Simulation summary

TaZr$_{2}$Se$_{6}$, neutral Ta vacancy defect in a sheet, supercell size: 36 atoms, reference: pure elements by SevenNet-0 (machine-learned potential) -> defect formation energy 2.97 eV
Al$_{3}$GaAs$_{4}$ [I$\bar{4}$2m, tetragonal], neutral Ga antisite on the Al site (site 2 of 2), supercell size: 32 atoms, reference: pure elements by HSE (remark: doubtful: it includes the strain energy of another functional's geometry) -> defect formation energy 0.34 eV
Au$_{2}$KCs$_{3}$P$_{2}$ [Pm, monoclinic], neutral P vacancy defect (site 1 of 2), supercell size: 32 atoms, reference: pure elements by HSE (remark: doubtful: it includes the strain energy of another functional's geometry) -> defect formation energy 2.85 eV
strontium carbonate [Imm2, orthorhombic], neutral O vacancy defect (3-fold site), supercell size: 30 atoms, reference: pure elements by r²SCAN -> defect formation energy 4.78 eV
Al$_{3}$PtRu$_{4}$Ti$_{2}$ [R3m, rhombohedral], neutral Pt antisite on the Ru site (site 2 of 4), supercell size: 30 atoms, reference: pure elements by r²SCAN -> defect formation energy -0.98 eV
Ti$_{2}$LaSrO$_{6}$ [Pmn2$_{1}$, orthorhombic], neutral La antisite on the Sr site, supercell size: 40 atoms, reference: pure elements by vdW-DF (remark: doubtful: it includes the strain energy of another functional's geometry) -> defect formation energy 0.10 eV
Pd$_{9}$Y$_{2}$La [P4/mmm, tetragonal], neutral interstitial Pd, supercell size: 24 atoms, reference: pure elements by PET-OMAD-S (machine-learned potential) -> defect formation energy 2.05 eV
CaLa3Ti4O12 [Pm], neutral O vacancy (site 6 of 8), 40-atom cell, from the pure elements by MACE-MPA-0 (machine-learned potential) -> defect formation energy 6.25 eV
Ta$_{5}$HfC$_{6}$ [P4/mmm, tetragonal], neutral C vacancy defect (site 4 of 4), supercell size: 48 atoms, reference: pure elements by LDA (remark: doubtful: it includes the strain energy of another functional's geometry) -> defect formation energy 0.69 eV
Zn$_{8}$Pd$_{4}$Y [C2/m, monoclinic], neutral Zn antisite on the Pd site, supercell size: 26 atoms, reference: pure elements by r²SCAN -> defect formation energy 0.85 eV
Ca3Mg4Ge4 [C2/m], neutral Mg vacancy, 33-atom cell, from the pure elements by PET-OMAD-S (machine-learned potential) -> defect formation energy 1.05 eV
Ca3AuSn3Ge2 [P31m], neutral Sn vacancy, 27-atom cell, from the pure elements by LDA (remark: doubtful: it includes the strain energy of another functional's geometry) -> defect formation energy 1.05 eV